Calculated properties

## PdPtFe$_2$ in Cmmm, No. 65, at p = 6 GPa
LDA results
net moment: 1.58 μB per atom

## VSr$_2$BaO$_5$ in I4/mcm, No. 140
PBE+U results
net moment: 0.00 μB per atom

## ordered Cd$_{0.5}$Zn$_{0.5}$MnTe$_2$ in Pm, No. 6
GGA-PBEsol results
net moment: 1.25 μB per atom

## V5Fe4Zn3O16 in P-4m2
PBE+U results
net moment: 1.04 μB per atom

## Co$_3$MnLi$_2$O$_8$ in R3m, No. 160
PBE+U results
net moment: 0.39 μB per atom

## vanadium ditelluride, sheet, fixed CrTe$_2$ cell
GGA-PBEsol results
net moment: 0.00 μB per atom

## V$_2$LiO$_4$ spinel, -1.5% equibiaxial strain in (001)
r²SCAN results
net moment: 0.43 μB per atom

## Sn$_2$CoNi$_5$ in Amm2, No. 38, at p = 5 GPa
GGA-PBE results
net moment: 0.11 μB per atom

## Al$_4$Pd$_3$Co$_2$Ba$_2$ in Cmce, No. 64
GGA-PBE results
net moment: 0.00 μB per atom

## Fe$_3$VAg$_4$O$_8$ in P1, No. 1
r²SCAN results
net moment: 0.19 μB per atom

## YMnAs2 in P4/nmm
GGA-PBE results
net moment: 0.47 μB per atom

## Zn$_4$Mn$_3$Cr in P4/mmm, No. 123
GGA-PBEsol results
remark: not the ground state
net moment: 1.43 μB per atom